{"formula": "ZrTaC2", "sg": "#166", "case": "neutral Ta vacancy, 28-atom host supercell", "xc": "DFT (PBEsol)", "avg. 1NN radial relaxation around the defect (+ outward, − inward) [Å]": 0.104, "maximum displacement of a host atom from its unrelaxed position [Å]": 0.112}
{"formula": "YAl2N3", "sg": "P21/m", "case": "(100) surface, 16.7 Å film", "xc": "r2SCAN+SOC", "ionization energy [eV]": 2.85}
{"formula": "W2MoS6O3", "sg": "#65", "xc": "DFT (PBEsol)", "mass density [g/cm^3]": 4.309, "mean nearest-neighbour distance [Å]": 2.114, "a-axis length [Å]": 9.111, "b lattice parameter [Å]": 15.80, "unit-cell parameter c [Å]": 3.770, "mean interatomic distance between oxygen and its 2 nearest neighbouring atoms [Å]": 1.885}
{"formula": "InAl2AsSb2", "sg": "Cm", "case": "(010) surface, 4.4 Å film", "xc": "r2SCAN meta-GGA", "electron affinity χ [eV]": 3.65}
{"formula": "Mg3Au", "sg": "P63/mmc", "case": "(0001) surface, 12.9 Å film", "xc": "LDA+SOC", "calculated E_gap [eV]": 0.00}
{"formula": "rock-salt TaC", "sg": "Fm-3m", "case": "(110) surface, 9.4 Å film", "xc": "r2SCAN+rVV10", "DOS within ~0.2 eV of EF [states/eV per atom]": 0.340}
{"formula": "InSbSeTe2", "sg": "#160", "case": "two-dimensional structure, 1L", "xc": "PBE+D3(BJ)", "remark": "doubtful: the gap is so narrow that the bands may be inverted", "conduction-band effective mass [m_0]": 0.25}
{"formula": "MnAl12", "sg": "Im-3", "case": "Ni substituting for Al, 1 in 24", "xc": "r2SCAN meta-GGA", "substitutional energy [eV]": -0.26}
{"formula": "Si4Ge3Sn", "sg": "#1", "case": "substitutional Sb impurity at the Sn site, 1 out of 4", "xc": "r2SCAN meta-GGA", "substitutional energy [eV]": 0.63}
{"formula": "Y3FeCu", "sg": "P63/m", "xc": "DFT (PBE)", "remark": "doubtful: it includes the strain energy of another functional's geometry", "mixing energy relative to Y3Cu2 and Y3Fe2 in the P63/m structure [meV/atom]": 14.37}
{"formula": "CoPdNi", "sg": "P3m1", "case": "(11-20) surface, 7.8 Å film", "xc": "EAM (force field)", "specific surface energy [J/m²]": 1.86}
{"formula": "WZ indium phosphide", "case": "(11-20) surface, film thickness 8.4 Å", "xc": "PBEsol+D3(BJ)", "electron affinity χ [eV]": 3.95, "experiment": "InP (zinc blende, F-43m): electron affinity 4.38 eV (300 K)"}
{"formula": "Pt2Pd3", "sg": "#12", "xc": "MACE-MPA-0 (machine-learned potential)", "ΔHf [eV per atom]": -0.03}
{"formula": "L12 AgPd3", "xc": "DFT (PBE)", "remark": "doubtful", "mixing enthalpy (reference states: Ag and Pd, both in space group Fm-3m) [meV/atom]": -17.88}
{"formula": "Al2Pd3", "sg": "#139", "case": "(110) surface, film thickness 4.4 Å", "xc": "DFT (PBE)", "remark": "doubtful", "DOS within ~0.2 eV of EF [states/eV per atom]": 0.489}
{"formula": "Ti2Ta2NbVSi12", "sg": "C2", "xc": "r2SCAN meta-GGA", "mass density [g/cm^3]": 6.183, "mean nearest-neighbour distance [Å]": 2.538, "a-axis length [Å]": 9.434, "b lattice parameter [Å]": 13.04, "unit-cell parameter c [Å]": 4.734, "β (conventional cell) [degrees]": 120.1}
{"formula": "Mg6Sb2PAs", "sg": "#12", "xc": "DFT (PBE)", "remark": "doubtful: it includes the strain energy of another functional's geometry", "ΔHf [eV per atom]": -0.32}
{"formula": "TaWN2", "sg": "#187", "case": "(11-20) surface, film thickness 8.7 Å", "xc": "r2SCAN+SOC", "remark": "doubtful: it includes the strain energy of another functional's geometry", "specific surface energy [J/m²]": 2.29}
{"formula": "FeW3", "sg": "#225", "xc": "EAM (force field)", "isotropic aggregate VS [km/s]": 2.723, "elastic Debye temperature θD [K]": 367.6}
{"formula": "PtGe4", "sg": "#125", "case": "(101) surface, film thickness 3.8 Å", "xc": "DFT (PBEsol)", "mean nearest-neighbour distance [Å]": 2.503, "separation of the film's two opposite outermost atomic planes [Å]": 2.979, "minimum nearest-neighbour distance [Å]": 2.464}
{"formula": "r-boron nitride", "case": "two-dimensional structure, number of layers: 2", "xc": "HSE06 hybrid DFT", "remark": "doubtful", "ionization energy [eV]": 6.56}
{"formula": "LiCdSn", "sg": "P63/mmc", "case": "Zn substituting for Sn, 16.7% Zn", "xc": "DFT (PBE)", "DOS within ~0.4 eV of EF [states/eV per atom]": 0.340}
{"formula": "In3Ga4AlSe8", "sg": "#156", "xc": "r2SCANh", "calculated max. energy gap near EF [eV]": 1.541, "calculated occupied-unoccupied gap [eV]": 1.541}
{"formula": "BiSbTeSe2", "case": "two-dimensional structure", "xc": "PBE+D3(BJ)", "calculated E_gap [eV]": 0.56}